Computed values

Within DFT-r2SCAN, a Ga atom (bonded to 4 O; 2.90 Å from the defect) at an O vacancy holding one H (charge +1; as H on metal; the missing O was bonded to 2 Ga and 1 Zn; nearest metals Ga at 1.8 Å, Zn at 1.8 Å, Ga at 2.9 Å, Zn at 3.8 Å and Ga at 3.9 Å) in a-InGaZnO₄ (remark: such values missed their lab check; a learned potential made the glass) is found to have a ⁷¹Ga NMR quadrupolar coupling parameter C_Q of 28.7 MHz and an EFG asymmetry parameter η of 0.74.
The reaction Hf-O + H2 → Hf-H + H-O of one molecule with one Hf-O bond in HfO₂ (amorphous) (at one 2.2 Å bond picked as typical, with the attacked Hf bonded to 8 O, and the leaving O to 3 Hf at angles of 103° and 144° to the bond) was studied in r2SCAN on r2SCAN+rVV10 geometries (remark: barely checked against measurements; a learned potential made the glass; other bonds change too; probably about 0.2 eV too low, to judge by coupled cluster on molecules; the search is unsure in glasses with a metal; includes the molecule's move from another atom, where it may react more easily; the attacked bond doesn't fully break; a higher saddle may lie on the way), where its barrier height from the molecule's lowest-energy configuration adjacent to the bond equals 2.25 eV.
Within rev-vdW-DF2, CH₂NCH₂ on the (111) surface of copper is found to have a d_min(C–Cu), adsorbate C to surface Cu of 2.11 Å, a d_min(N–Cu), adsorbate N to surface Cu of 2.05 Å, a longest intra-adsorbate C-H bond length of 1.10 Å and an adsorbate C–N bond length of 1.36 Å.
the reaction NH2NH* → NHNH* + H* on Mo(321) was studied in rev-vdW-DF2 (remark: not checked against measurements), where its reaction energy for separately adsorbed reactants and products equals -0.76 eV.
the [Fe(C₃H₁₁N₂)(OH)(H₂O)₄]3+ cation in aqueous media (octahedral, sextet, ligand bound by 1 amine N, protonated at amine N; ligand, in any protonation state: 1,3-diaminopropane) was studied in B3LYP-D4/C-PCM with no outer waters, where its Fe–N(amine) bond length equals 2.137 Å, its length of the Fe–O(H) bond equals 1.832 Å, its shortest Fe–O(water) distance equals 2.094 Å and its length of the longest iron–water bond equals 2.182 Å.
Within r2SCAN+rVV10, m-Hf₀.₅Zr₀.₅O₂ (space group P21/c) with substitutional Gd at 12.5% and Si at 6.25% of cation sites plus charge-compensating vacancies at 3.12% of O sites (stress-free, one quasi-random Hf13Zr13Gd4Si2O62 cell) (remark: not checked against measurements) is found to have a shortest edge length of the pseudo-cubic unit cell of 5.215 Å, an intermediate axis length of the pseudocubic unit cell of 5.217 Å and a longest pseudocubic lattice parameter of 5.284 Å.
The nitrogen-nitrogen pair (N_S–N_S) in tungstenite (WS₂) [#194] (2H polytype, at the measured lattice, charge 0, atom: N with 3 W at 2.01 to 2.02 Å, part of the defect) was studied in PBEsol ΔSCF on r2SCAN geometries (remark: such values missed their lab check), where its N 1s core-level binding energy shift relative to substitutional N on the S site in charge state -1 equals 0.52 eV.
The ligand transfer F* + BCl3 → Cl* + BFCl2, which hands Cl to a top Sn atom (originally bonded to 6 F) on SnF₄(001) facet (1.65 nm² cell) was studied in ωB97M-V//r2SCAN+rVV10 (remark: r2SCAN+rVV10 missed its lab check on barriers), where its intrinsic barrier from the adsorbed state equals 0.48 eV, its relative energy of the transition state, with the separated reactants as zero equals 0.18 eV, its reverse barrier from the adsorbed products equals 1.48 eV and its overall energy barrier, desorption included (largest energy rise from any state to any later state) equals 0.48 eV.
Within ωB97M-V//r2SCAN+rVV10, Ti(OEt)4 adsorbed on α-cristobalite SiO2(101) with 4.9 single silanols per nm² (coverage 0.61 per nm², intact) (remark: the same calculation in r2SCAN+rVV10 missed its lab check; counts from the monomer, though the vapour can be largely dimers) is found to have a binding energy to the surface (negative if bound) of -1.40 eV.
Within r2SCAN+rVV10, Ca-doped tetragonal (P42/nmc) HfO₂ with Ca on 3.12% of cation sites and compensating vacancies on 1.56% of O sites (clamped to the polar phase's (001) plane at -3% biaxial strain, in its own lowest orientation, one quasi-random Hf31CaO63 cell) (remark: not checked against measurements) is found to have a shortest edge length of the pseudo-cubic unit cell of 4.871 Å, an intermediate axis length of the pseudocubic unit cell of 5.078 Å and a longest pseudocubic lattice parameter of 5.220 Å.
the gas-phase ion-pair formation e⁻ + Ru(allyl)Br(CO)3 → Ru(allyl)(CO)3⁺ + Br⁻ + e⁻ was studied in PBE0-D3(BJ)//ωB97X-D3(BJ) (remark: not checked against measurements), where its minimum energy thermochemically required for the reaction at 0 K equals 6.49 eV.
a free-standing (111) slab of cubic (Fm-3m) ZrO₂ with 5 cation layers (at -3% biaxial strain, bare, held to its symmetry) was studied in one-shot HSE06 on r2SCAN+rVV10 orbitals and geometries (remark: not checked against measurements), where its relative energy of the identically strained bulk counterpart (unstrained monoclinic P21/c bulk taken as zero) equals 228.9 meV per cation.
the gas-phase dissociative electron attachment e⁻ + HfCp2H2 → HfCpH2⁻ + Cp was studied in PBE0-D3(BJ)//ωB97X-D3(BJ) (remark: not checked against measurements; a ground state's spin is unsure), where its minimum energy thermochemically required for the reaction at 0 K equals 4.43 eV.
Within RPBE//rev-vdW-DF2, the surface reaction Rh(C₂H₄)₂_ads → Rh(C₂H₄)_ads + C₂H₄_ads at the Al/Rh-terminated (110) surface of RhAl is found to have an Ea from the adsorbed reactant of 1.03 eV.
Within transition-state theory on ωB97M-V//r2SCAN+rVV10, PCl3 adsorbed on Si(100)-2×1:H, with a single H on every dimer atom (1.18 nm² cell, gas at 10 Pa) (remark: not checked against measurements) is found to have a log10 of the fractional coverage of physisorbed or chemisorbed intact molecules in equilibrium with the gas at 250 °C, not counting reactions of -8.8.
NiHf₅Sb₃ [#193] (r2SCAN structure) was studied in LAK, where its ballistic conductance per unit area across the (0001) plane equals 0.577 ×10¹⁵ S/m², its ballistic conductance per unit area across the (10-10) plane equals 0.274 ×10¹⁵ S/m², its ballistic conductance per unit area across the (11-20) plane equals 0.275 ×10¹⁵ S/m² and its ballistic conductance per unit area across the (10-11) plane equals 0.488 ×10¹⁵ S/m².